Calculated properties

[r²SCAN, at 0 K, by one route] MoSb₂O₆ [#41]: spontaneous polarisation = 63.0 μC/cm²